Crystal & Space group & Case & Functional & Volume [Å³ per atom] \\
\hline
AlCu$_{4}$ & P2$_{1}$3 & +2% (110) biaxial strain & EAM (force field) & 13.3 \\